r²SCAN predicts that a Ga atom (bonded to 4 O; 3.96 Å from the defect) at interstitial H (charge -1; as H on metal; nearest metals Zn at 1.6 Å, Zn at 2.2 Å, Zn at 2.4 Å, Zn at 2.8 Å and Ga at 2.8 Å) in amorphous Ga-Zn oxide (Ga:Zn = 1:1) (remark: such values missed their lab check; a learned potential made the glass; usually not the lowest form at this charge; includes a lasting rearrangement of the glass; the sign means little, as η is near 1) has a quadrupole coupling C_Q of ⁷¹Ga of 19.3 MHz and a field-gradient asymmetry η of 0.96.

HSE06 on r2SCAN geometries gives a Zn atom (neighbours O at 1.94, 1.94 and 2.05 Å; H at 1.62 Å; nearest metal Zn at 2.93 Å; 1.62 Å from the defect) at an O vacancy holding one H (charge -1; as H on metal; the missing O was bonded to 5 Zn; nearest metals Zn at 2.0 Å, Zn at 2.0 Å, Zn at 2.2 Å, Zn at 2.4 Å and Zn at 2.5 Å) in amorphous Ga-Zn-O with Ga:Zn = 1:5 (remark: such values missed their lab check; a learned potential made the glass; it may ionize in a larger cell; metals trap two of the electrons, and in HSE06 such forms are almost never as stable as charge +1) a quadrupole coupling C_Q of ⁶⁷Zn of 20.7 MHz and a field-gradient asymmetry η of 0.36.

r2SCAN with HSE06 band edges predicts that Te on P's site in zinc-blende AlP (F-43m) (remark: a further charge may be stable; this method missed its lab check) has a highest stable charge of 1 e and a lowest stable charge of 0.00 e.

r2SCAN-D4//ωB97X-D3(BJ) predicts that the gas-phase dissociation ScH(OiPr)2 → Sc(OiPr)2 + H (remark: not checked against measurements) has a bond dissociation energy at 0 K of 2.94 eV.

HSE gives an oxygen self-interstitial (O_i) in monoclinic zirconium dioxide (spin state with total moment 1 μB for defect charge -1 and 0 μB for defect charge -2) (remark: one charge is never the lowest (negative U)) a mass-weighted displacement ΔQ between the charge states (-1/-2) of 3.56 amu^½ Å and a largest displacement of an atom between the charge states (-1/-2) of 0.39 Å.

r2SCAN ΔSCF predicts that an In atom (with a share of the trapped electrons; neighbours O at 2.19, 2.22, 2.28 and 2.42 Å; nearest metal Ga at 2.94 Å; 1.74 Å from the defect) at an O vacancy (charge 0; the missing O was bonded to 3 In; nearest metals In at 1.7 Å, In at 2.0 Å, In at 2.2 Å, In at 3.2 Å and In at 3.3 Å) in amorphous In-Ga-O with In:Ga = 2:1 (remark: not checked against measurements; a learned potential made the glass) has a core-level In 3d binding-energy shift (relative to its element's mean in the defect-free film) of -0.11 eV.

rev-vdW-DF2 on r2SCAN+rVV10 geometries predicts that the reaction Al-O + H2 → Al-H + H-O of one molecule with one Al-O bond in amorphous HfAl2O5 (at one 1.79 Å bond picked as typical, with the attacked Al bonded to 4 O, and the leaving O to 1 Al and 2 Hf at angles of 120° and 128° to the bond) (remark: not checked against measurements; a learned potential made the glass; the search is unsure in glasses with a metal) has an energy of the molecule beside the bond before it reacts (relative to the free gas and the empty glass) of 0.29 eV.

HSE gives monolayer 1T-HfS2 (free-standing) containing CO_S (remark: the same atoms are lower as another defect; a charge is only barely stable; such values missed their lab check) a transition level above valence band (0/-1) of 1.64 eV, a transition level below conduction band (0/-1) of 0.54 eV and a transition level relative to the vacuum level (0/-1) of -5.42 eV.

HSE06 at r2SCAN's lattice gives the copper–silicon complex (Cu_i–Si_Hf) in monoclinic hafnia (charge 0, C1 symmetry, local vibrational mode: the highest of 2) (remark: its lab check passed, but had no case like this) a harmonic wavenumber of 949 cm-1.

r²SCAN predicts that substitutional bismuth on the beryllium site (Bi_Be) in wurtzite beryllium oxide (P6_3mc, No. 186) has a Bader charge of the Bi atom (defect charge +3) of 2.52 e, a Bader charge of the Bi atom (defect charge +2) of 2.17 e, a Bader charge of the Bi atom (defect charge +1) of 1.92 e, a Bader charge of the Bi atom (defect charge 0) of 1.33 e, a Bader charge of the Bi atom (defect charge -1) of 0.69 e and a Bader charge of the Bi atom (defect charge -2) of 0.11 e.

r2SCAN+rVV10 gives Fe on W's site beside O on Se's site in free-standing monolayer 2H-WSe2 (remark: a lower bound, as the guest's own compounds aren't counted; not checked against measurements) a formation energy when neutral (W-rich, with Fe from bcc Fe and O from O2 gas) of -0.06 eV and a formation energy when neutral (Se-rich, with Fe from bcc Fe and O from O2 gas) of -0.87 eV.

r2SCAN on HSE06 geometries predicts that Pb on Mg's site in MgO (Fm-3m) (charge +1, spin 1/2, about Oh symmetry, nucleus: Mg with 6 O at 2.06 to 2.16 Å, 3.06 Å from the atom with the most spin, mean of 12 alike) has a quadrupole coupling eQVzz/h of ²⁵Mg of 2.37 MHz and a net spin on the atom (in its Voronoi cell) of -0.002 electrons.

ωB97M-V//ωB97X-D3(BJ) predicts that the gas-phase dissociation In(OH)(Me-amd)2⁻ (rearranged) → In(OH)(Me-amd) + Me-amd⁻ (Me-amd: N,N'-dimethylacetamidinato) (remark: not checked against measurements) has a dissociation energy at 0 K of 1.70 eV.

LAK on r2SCAN geometries predicts that an O atom (bonded to 1 Ga and 2 Zn; 1.60 Å from the defect) at interstitial H (charge +1; as a hydroxyl; nearest metals Zn at 2.2 Å, Ga at 2.5 Å, Zn at 2.5 Å, Zn at 2.9 Å and Ga at 3.0 Å) in amorphous Ga-Zn-O with Ga:Zn = 1:2 (remark: such values missed their lab check; a learned potential made the glass) has a quadrupole coupling C_Q of ¹⁷O of 3.06 MHz.

r2SCAN ΔSCF on r2SCAN+rVV10 geometries predicts that a C atom (in C4H13N2OTi; bonded to 3 H and N; C-N 1.47 Å; one of 2 alike) of the adsorbed product of the step O-Ti(NMe2)3* + H2O → O-Ti(NMe2)2(OH)* + HNMe2 (earlier: Ti(NMe2)4 binds at O-H and loses NMe2 as HNMe2) on amorphous Ta2O5 with 4.7 OH per nm² (coverage 0.79 per nm²) (remark: not checked against measurements; one small patch, and a learned potential made the glass; the surface is metastable, as it has a lower form; the product may have lower forms) has a core-level C 1s binding-energy shift (relative to C bonded to 3 H and N in gaseous Ti(NMe2)4, a mean over 8 such atoms) of -1.25 eV, an initial-state part of the C 1s shift (relative to C bonded to 3 H and N in gaseous Ti(NMe2)4, a mean over 8 such atoms) of -0.05 eV and a final-state (screening) part of the C 1s shift (relative to C bonded to 3 H and N in gaseous Ti(NMe2)4, a mean over 8 such atoms) of -1.20 eV.

optB88-vdW//rev-vdW-DF2 predicts that the reaction Ti(N(CH3)2)3(Cp)* → Ti(N(CH3)2)3* + (Cp)* on Si-terminated C54-TiSi2(111) precovered with 17.6 Ti per nm² (simulation cell of 1.82 nm² in the surface plane) (remark: the same calculation in rev-vdW-DF2 missed its lab check on clean surfaces' barriers; the program warned about an electronic state; it binds differently on the clean surface) has an energy of the transition state less that on the clean surface, both relative to the gas of -3.33 eV.

r2SCAN+rVV10 gives a Si atom (in H2IO3Si; bonded to H, O and I, and to O of the surface) of the adsorbed product of the step O-SiH2I* + O3 → O-SiHI(OOOH)* (earlier: SiH2I2 binds at O-H and loses I as HI) on (101) surface of α-cristobalite SiO2 with a single-silanol density of 4.9 nm⁻² (coverage 0.61 × 10¹⁴ cm⁻²) (remark: the product may have lower forms) a bond length Si-H of 1.47 Å, a bond length Si-O of 1.66 Å, a bond length Si-I of 2.45 Å, a bond length Si-O (to the surface) of 1.61 Å and a height above the adsorbate-free surface's top heavy atom of 1.6 Å.

PBEsol on r2SCAN geometries predicts that one impact of a neutral 25 eV Ar atom on Si(111) surface terminated by one H per top-layer Si, after replacement of 5.2 per nm² of the H by F (θi = 0°, b = 1.28 Å from F at +1.6 Å and 1.25 Å from Si at −0.1 Å relative to the top, T_slab = 0 K) (remark: not checked against measurements; an atom ended towards the impact's periodic image; one trajectory, not a mean) has a lasting energy change (of the relaxed slab holding the Ar and whatever left it, at rest, over the untouched slab and the free projectile) of 8.08 eV.

harmonic transition-state theory on RPBE//rev-vdW-DF2 predicts that the reaction Rh(EtCp)(chd)* + H* → Rh(chd)* + EtCpH* on Rh(211) precovered with 11.2 H per nm² (1.78 nm² cell, EtCpH: 1-ethylcyclopentadiene, chd: 1,3-cyclohexadiene) (remark: an earlier saddle may be higher; may be too fast, as any rise to the separated fragments isn't counted) has a log10 of the forward rate constant in s⁻¹ (200 °C, per site at unit coverages) of 8.0, a log10 of the forward rate constant in s⁻¹ (300 °C, per site at unit coverages) of 9.1 and a log10 of the forward rate constant in s⁻¹ (400 °C, per site at unit coverages) of 9.9.

RPBE//r2SCAN+rVV10 gives the reaction O-H* + GeH4 → O-GeH3* + H2 (first ligand exchange) on hydroxylated α-Al2O3(0001), with 15.3 bridging OH per nm² (periodic cell with a 1.37 nm² cross section) (remark: r2SCAN+rVV10 missed its lab check on barriers) an activation barrier (from the adsorbed state) of 2.39 eV, a transition-state energy (relative to the separated reactants) of 2.51 eV, a reverse barrier (from the adsorbed products) of 1.86 eV and an overall barrier (largest rise from any state to a later one, desorption included) of 2.51 eV.

r2SCAN on r2SCAN+rVV10 geometries predicts that a C atom (bonded to 3 H and N; one of 4 alike) of intact adsorbed Hf(NEtMe)4 on clean NiSi(010) surface (indexed in Pnma with b as the shortest axis) (coverage 0.44 × 10¹⁴ cm⁻²) (remark: the thin slab distorts; the surface is metastable, as it has a lower form; a charge-transfer final state, so the main line may lie higher) has a Bader charge of C (with the core hole, counting its charge) of -0.77 e and an adsorbate's gain of Bader electrons with the core hole (which overstates the charge transfer) of 0.54.

r²SCAN predicts that Pd at the [1-210](10-11) STGB in hcp Ru (tilt axis [1-210], boundary plane (10-11)) (Ru substitutional site, 1.9 Å off the boundary plane, 1 solute/0.66 nm²) (remark: this method missed its lab check) has a segregation energy from a substitutional site in bulk Ru (negative if bound) of -0.13 eV.

r2SCAN+rVV10 gives the reaction C=C + HCl → C(Cl)-CH of one molecule with one C=C bond in hydrogenated amorphous carbon (a-C:H, 36 at.% H, C96H54 cell) (at one 1.36 Å bond picked as typical, with the attacked C bonded to 3 C, and the double bond's other C to 3 C at angles of 117° and 117° to the bond, with the molecule beside it, before it reacts) (remark: the glass is a bond-switching model; the molecule is no longer intact at the start) a Bader charge of the attacked C of -0.04 e, a Bader charge of the double bond's other C of -0.06 e, a Bader charge of the molecule's Cl of -0.58 e and a Bader charge of the transferred H of 0.23 e.

r2SCAN with semicore states predicts that a Zn atom (bonded to 4 O at 1.88 to 2.19 Å) in amorphous In-Zn-O with In:Zn = 1:3 (defect-free quenched configuration #6) (remark: such values missed their lab check; a learned potential made the glass) has a quadrupole coupling C_Q of ⁶⁷Zn of 31.0 MHz.